According to PBE, ordered Ge0.125Si0.875 in R3m has a lattice parameter a of 3.892 Å and a lattice parameter c of 38.06 Å.